Compound	Symmetry	Case	Theory	Remark	Result
bulk InAs (F-43m) in which 3.12% of the indium sites are occupied by mercury (impurity density 5.6×10²⁰ cm⁻³)	-	neutral dopants in a periodic supercell, lattice constants fixed at the undoped r2SCAN+rVV10 values, without SOC	HSE06 on r2SCAN geometries	not checked against measurements	hole Fermi energy Ev − EF of the undoped host at equal hole density in the rigid-band approximation 0.190 eV; rigid-band density of states at the Fermi level of the undoped host at the same hole concentration 4.5e+21 per eV per cm³
interstitial F at the coincidence interface of NiAl(110) with N-terminated wurtzite AlN(000-1)	-	Γ = 1/0.93 atoms/nm², 8:11 interface supercell, twisted by 12.4°, AlN lattice strained 3.7% and -2.7%	RPBE	the same calculation in r2SCAN missed its lab check; an idealized interface, with no sites tried inside the AlN; a lower, rearranged form on a fracture surface isn't counted; the conductor would break within itself first; includes a transfer of charge that parted faces wouldn't have	Rice-Wang ΔW_sep per solute, solute retained on the cleaved AlN surface (< 0 embrittling) 0.81 eV
S-covered Rh(111) at a coverage of 8.0 S atoms/nm², starting from the clean surface	-	reaction S(g) → S(surface), surface unit cell of 0.75 nm²	r2SCAN+rVV10	this method missed its lab check; r2SCAN+rVV10's magnetism here may be an artefact	mean reaction energy between zero coverage and this coverage -5.14 eV
Ti(CH3)Cl3 adsorbed on Al-terminated γ-TiAl(110) precovered with 6.6 C2H5 per nm²	-	1.37 nm² cell	rev-vdW-DF2	this method missed its lab check on clean surfaces; the surface itself rearranges; an adsorbed state may be short-lived; may include a further rebuilding of the surface	ΔE_ads (negative for stable adsorption) -0.47 eV
B2Ti	No. 191	In diffusion by exchange with a vacancy, substitutional on the Ti site, paired with V_Ti	RPBE on r2SCAN geometries	the same calculation in r2SCAN missed its lab check; may not be converged with the cell's size	activation energy of diffusion at a fixed vacancy concentration 5.19 eV
(001)-oriented polar orthorhombic ZrO2 (space group Pca2_1) between short-circuited (110)-oriented tungsten electrodes	-	8 cation planes thick, bcc W strained to fit the film, abrupt single-domain model, polarization counted from cubic fluorite, with 1/2 O added for each outermost cation at its top interface, polarized away from the top interface	LDA on r2SCAN+rVV10 geometries	not checked against measurements; includes any change in the interface's reconstruction	energy relative to the stoichiometric interface (O2 reference at 0 K, uncorrected) -4.40 eV per O added
two-Hf-backed O dangling-bond trap near the amorphous HfO2/single-layer WS2 interface	-	1.2 Å into the amorphous HfO2 from interface 1, total charge 0, reaction: O-H + H′2 → O-H′ + HH′	HISS	one path at one site in one model; not checked against measurements	forward activation energy 1.36 eV; reverse reaction barrier 1.36 eV; energy of reaction (final minus initial state) 0.00 eV
AlNi	No. 221	Nb diffusion by exchange with a vacancy, substitutional on the Al site, paired with V_Al	RPBE on r2SCAN geometries	not checked against measurements; in the lowest pair an atom of Ni has filled the Al vacancy and left its own site empty	Eb(solute–vacancy), with Eb > 0 for attraction 0.30 eV
a-InGaZnO (In:Ga:Zn = 5:1:3)	-	In atom (with a share of the trapped electrons; neighbours O at 2.11, 2.19, 2.20 and 2.22 Å; nearest metal In at 2.96 Å; 1.9 Å from the defect) at an O vacancy (charge 0; the missing O was bonded to 4 In; nearest metals In at 1.8 Å, In at 1.9 Å, In at 1.9 Å, In at 3.6 Å and In at 3.7 Å)	LAK on r2SCAN geometries	such values missed their lab check, which had only other elements; a learned potential made the glass	indium-115 quadrupolar coupling C_Q 237 MHz; EFG tensor asymmetry 0.76
gas-phase Ir(acac)(cod) + H2O2 → Ir(OOH)(cod) + Hacac	-	Hacac: acetylacetone (enol), acac: acetylacetonate, cod: 1,5-cyclooctadiene	r2SCAN-D4//ωB97X-D3(BJ)	the same calculation in ωB97M-V missed its lab check on activation energies; the saddle lies below the separated products	enthalpy of activation at 298 K (singlet pathway, from separated reactants) 28.1 kJ/mol
α-In2Se3-type monolayer of Al2SSe2 (S-Al-Se-Al-Se from the bottom)	-	the polar form is the one with its fourfold metal below, in a form with sixfold metals and the middle anion off-centre, on the polar form's lattice	DFT (LDA)	not checked against measurements	ΔE_tot w.r.t. the polar polymorph -2.86 meV per 5-atom cell
a-InGaZnO (In:Ga:Zn = 1:2:1)	-	O atom (neighbours Ga at 1.87 Å (which has 4 O), Ga at 1.92 Å (3 O), Zn at 2.02 Å (4 O), In at 2.31 Å (6 O); 3.04 Å from the defect) at interstitial H (charge -1; as H on metal; nearest metals Ga at 1.5 Å, Zn at 2.3 Å, Ga at 3.1 Å, Ga at 3.2 Å and Ga at 3.2 Å)	DFT-r2SCAN	not checked against measurements; a learned potential made the glass; usually not the lowest form at this charge; without the cell's charged background, about 0.2 eV higher per unit of positive charge; with the core hole its sign may differ	O 1s binding energy shift without final-state effects, relative to the O average in the defect-free film 0.79 eV; initial-state ΔBE(O 1s) vs. the same atom without the defect 0.70 eV
the reaction HI* → H* + I* on Ru(0001) precovered with 0.6 cymene per nm²	-	1.59 nm² cell, cymene: p-cymene	harmonic transition-state theory on RPBE//rev-vdW-DF2	an adsorbed state may be short-lived; the path may rise further; only an estimate, as no saddle converged	log10 of the forward rate coefficient in s⁻¹ at 200 °C 11.6; log10 of the forward rate coefficient in s⁻¹ at 300 °C 11.9; log10 of the forward rate coefficient in s⁻¹ at 400 °C 12.1
gas-phase protolysis MoCp2Cl2 + HCOOH → Mo(HCOO)CpCl2 + CpH	-	-	ωB97X-D3(BJ)	-	triplet-path activation entropy from the free reactants (298 K, 1 bar) -161.7 J/(mol K); zero-point correction to the triplet barrier height measured from the separated reactants -17.3 kJ/mol
hydrolysis of the Si–O bond in the SiO2 cluster model SiF3-OSiH3 by H2O in aqueous solution	-	in pure water, 6 extra waters treated explicitly, associative pathway other than the most favorable one found	LC-ωPBE-D3(BJ)/SMD//B3LYP-D4	this method missed its lab check; rough, as a constrained structure stands in for a saddle	activation free energy at 25 °C (largest rise from the reactants or any earlier minimum) 33.6 kJ/mol
N on O's site in amorphous In-Ga oxide (In:Ga = 1:5)	-	at an O site originally bonded to Ga at 1.86 Å, Ga at 1.89 Å, In at 2.08 Å	HISS	a learned potential made the glass; not checked against measurements, and a related check on crystals missed; a single hole may be bound too weakly; one site in one model; includes a lasting rearrangement of the glass	correlation energy U 1.78 eV